Al2CuAgSe4 in I-42m, no. 121 was studied in HISS, where its Debye temperature from elastic wave velocities equals 267.1 K.